Simulation summary

[r2SCAN ΔSCF on r2SCAN+rVV10 geometries] bare Cu(111), surface Cu atom (bonded to 9 Cu, and to Br and Ti of the adsorbate; 0.1 Å above the adsorbate-free surface's top heavy atom; one of 2 alike) beside intact adsorbed TiBr4, coverage 1.14 per nm² (remark: its lab check passed, but had no case like this): BE(Cu 2p3/2) relative to the Fermi edge with single-line experimental calibration = 932.65 eV, copper 2p3/2 core-electron binding energy shift (ΔCEBE) from the same level in the substrate = -0.16 eV, Cu 2p3/2 core-level shift excluding final-state screening, relative to the same line of the substrate = -0.20 eV, core-hole screening contribution to the Cu 2p3/2 BE shift relative to the substrate signal = 0.04 eV